SnGe [Pmma]
functional: PW91
remark: doubtful
D(E) averaged from about 0.2 eV below to about 0.2 eV above E$_{F}$: 0.119 states/eV per atom

aluminium arsenide, -3% biaxial (001) strain at constant perpendicular cell length
functional: HSE06@PBE
calculated lowest direct bandgap: 3.274 eV
experiment: unstrained AlAs (F-43m): smallest direct gap = 3.0 eV (298 K)